Computed values

Co (space group Fm-3m), adsorbed atomic Cl on the (111) surface, unreconstructed, with the B step (close-packed, with a triangular microfacet), on the vicinal (332) surface with terraces 11.3 Å wide, one Cl per 7.3 Å of step, with Cl in the terrace's middle, in an hcp hollow, bonded to 3 Co of the terrace by RPBE on rescaled PBEsol geometries => Cl magnetic moment 0.1 μB